formula & space group & method & remark & result \\
\hline
LiAlF$_4$ & No. 14 & DFT-PBEsol & - & static dielectric constant 6.9 \\
Cu2Al3 & P-3m1 & DFT-r2SCAN & - & density 4.74 g/cm³; energy above competing phases 29 meV/atom; states at Fermi level 0.20 per eV per atom \\
BeCoF$_6$ & No. 148 & DFT-r2SCAN & - & volume 9.3 Å³ per atom \\
Ruddlesden-Popper Sr2ZrO4 & I4/mmm & r2SCAN+rVV10 & without LO-TO splitting & highest zone-center phonon frequency 607 cm⁻¹ \\